{"formula": "an N dangling bond (backed by three Ga) with added F near the interface of SiO2 on the polar faces of GaN", "case": "1.1 Å into the GaN from interface 2, the N face, (000-1), of GaN against SiO2", "xc": "HSE06", "remark": "one site in one model; the site was built around H, so may be tight; a lower structure may be missing; not checked against measurements", "F binding energy (positive if bound) relative to interstitial F 4.9 Å into GaN, Fermi level at the GaN VBM [eV]": 3.53, "energy gained by moving F from an interstitial site 4.9 Å into GaN to the bound site, EF at the gap centre of GaN [eV]": 1.92}